1. O₂ on O-precovered Ru(101̄5) (8.9 O/nm²), 1.35 nm² cell: optB88-vdW//rev-vdW-DF2 (remark: the same calculation in rev-vdW-DF2 missed its lab check on clean surfaces; the layer rearranges into a higher form than its reference, and a lower one may exist; the search may have missed a lower arrangement of the layer) surface binding energy of the adsorbate, Eb (negative if bound) -1.72 eV
2. ZnMe2 adsorbed on α-cristobalite SiO2(101) with 2.4 OSiMe3 and 2.4 OH per nm², coverage 0.61 per nm², intact: rev-vdW-DF2//r2SCAN+rVV10 (remark: not checked against measurements; distant slab atoms move, so it may depend on the cell's size; one of several forms of this termination) adsorption energy, negative when adsorption is favourable -0.47 eV
3. H2O adsorbed on hydroxylated α-Al2O3(0001), with 15.3 bridging OH per nm², coverage 0.73 per nm², intact: rev-vdW-DF2//r2SCAN+rVV10 (remark: not checked against measurements) adsorption energy, negative when adsorption is favourable -0.66 eV
4. SiMe2(NMe2)2 adsorbed on fluorinated monoclinic HfO2(001), with 7.6 bridging F per nm², coverage 0.95 per nm², intact: ωB97M-V//r2SCAN+rVV10 (remark: not checked against measurements; one of several forms of this termination; the surface is metastable, as it has a lower form) adsorption energy, negative when adsorption is favourable -1.46 eV
5. EtI adsorbed on hydroxylated anatase TiO2(001), with 4.7 terminal OH per nm², coverage 0.78 per nm², intact: RPBE-D3//r2SCAN+rVV10 (remark: not checked against measurements; the real surface's reconstruction is left out) adsorption energy, negative when adsorption is favourable -0.48 eV
6. HBr adsorbed on H-terminated Si(111), with one H on each top Si atom, coverage 0.87 per nm², intact: HSE06-D3//r2SCAN+rVV10 (remark: not checked against measurements) adsorption energy, negative when adsorption is favourable -0.20 eV
7. TiCl₄ adsorption on GaN(0001) covered by OH on 0.75 and H₂O on 0.25 of the top Ga atoms, coverage 0.95 per nm², intact: HSE06-D3//r2SCAN+rVV10 (remark: not checked against measurements; partly dissociated, with a bond stretched by over 18%; the slab has an unscreened polarization field; the surface is metastable, as it has a lower form; a bond of the surface opens) adsorption energy, negative when adsorption is favourable -1.60 eV
8. Hf(OMe)4 adsorbed on TiN(111), with a full layer of O in the places of the next N, coverage 1.08 per nm², intact: r2SCAN+rVV10 (remark: not checked against measurements; an idealized termination; counts from the monomer, though the vapour can be largely dimers; at best metastable, as a reacted form is lower in r2SCAN+rVV10; a bond of the surface opens) adsorption energy, negative when adsorption is favourable -1.60 eV
9. SiHBr₃ adsorbed on the W(110) surface: optB88-vdW//rev-vdW-DF2 (remark: the same calculation in rev-vdW-DF2 missed its lab check; some starts fell apart, so it may be short-lived) surface binding energy of the adsorbate, Eb (negative if bound) -0.93 eV, ΔE_form with HBr, SiH₄ and H₂ gases as the energy reference -3.29 eV
10. SiMe2(NMe2)2 adsorbed on Mo(110), with half a layer of O in threefold hollows (2×1), coverage 0.89 per nm², intact: vdW-DF2 (remark: not checked against measurements) adsorption energy, negative when adsorption is favourable -0.70 eV
11. SiBr₄ on the Si/Ti-terminated C54 TiSi₂(131) surface (a < b < c setting): RPBE//rev-vdW-DF2 (remark: the same calculation in rev-vdW-DF2 missed its lab check; a pose with a barely broken bond is lower; some starts fell apart, so it may be short-lived) surface binding energy of the adsorbate, Eb (negative if bound) 0.16 eV, ΔE_form with HBr, SiH₄ and H₂ gases as the energy reference -2.47 eV
12. CH₂CNH surface species on a CoSi₂(111) slab with silicon termination: r2SCAN+rVV10//rev-vdW-DF2 (remark: the same calculation in rev-vdW-DF2 missed its lab check) surface binding energy of the adsorbate, Eb (negative if bound) -2.58 eV, ΔE_form with CH₄, NH₃ and H₂ gases as the energy reference 2.19 eV
13. ZnEt2 adsorbed on bare MgO(100), coverage 0.71 per nm², intact: rev-vdW-DF2//r2SCAN+rVV10 (remark: not checked against measurements) adsorption energy, negative when adsorption is favourable -0.62 eV
14. HfBr₄/a-Si₃N₄ (4.3 NH₂ nm⁻², 4.3 NH nm⁻²), coverage 0.86 per nm², intact: HSE06-D3//r2SCAN+rVV10 (remark: not checked against measurements; one small patch, and a learned potential made the glass; the surface is metastable, as it has a lower form; at best metastable, as a reacted form is lower in r2SCAN+rVV10) adsorption energy, negative when adsorption is favourable -2.45 eV
15. Si₂H₆ on Cl-precovered Rh(111) (4.0 Cl/nm²), 1.01 nm² cell: optB88-vdW//rev-vdW-DF2 (remark: the same calculation in rev-vdW-DF2 missed its lab check on clean surfaces; it may split as it lands) surface binding energy of the adsorbate, Eb (negative if bound) -0.74 eV
16. SiBr₄ adsorbed on the clean NiSi(010) surface, indexed in the Pnma setting with b shortest, coverage 0.89 per nm², intact: rev-vdW-DF2 (remark: not checked against measurements; may include a relaxation of the slab itself; the thin slab distorts; the surface is metastable, as it has a lower form; at best metastable, as a reacted form is lower in r2SCAN+rVV10) adsorption energy, negative when adsorption is favourable -0.69 eV